Crystal	Symmetry	measured	Functional	Remark	Calculated band-gap energy [eV]
Na3Ho2ErS6	C2/m	-	HSE06	4f levels left out	3.23
Ni3Ir	R-3m, rhombohedral	-	r²SCAN	-	0.00
MgPdSn	Pnma, orthorhombic	-	HSE06	-	0.00
CsCl-type rubidium fluoride	-	RbF (Fm-3m): band gap 10.4 eV	HSE06	-	8.40
BaMg2ZnSe4	Cmcm, orthorhombic	-	HSE06	-	2.68
SmDyEr2N4	P2/m	-	HSE06	4f levels left out	0.80
Cs4IrH6	R-3c, rhombohedral	-	r2SCAN+rVV10	-	0.00
Mg8CuZn4	I4/m, tetragonal	-	r²SCAN	-	0.00
RaZnH4	Pnma, orthorhombic	-	HSE06	-	4.22
NiPdGe	P-62m, hexagonal	-	HSE06	-	0.00
Rb3Cr2PuSe6	C2/m, monoclinic	-	r2SCAN+rVV10	-	0.49
Sr2CuFeO6	P4/mmm, tetragonal	-	HSE06	-	0.00
Ag2ZrCl6	R-3	-	HSE06	-	3.94
RbLi2ScCl6	R-3, rhombohedral	-	HSE06	-	5.69
NiPd8Au2	P-1	-	HSE06	-	0.00
ordered Rb0.5K0.5AuF4	I-4, tetragonal	-	HSE06	-	4.62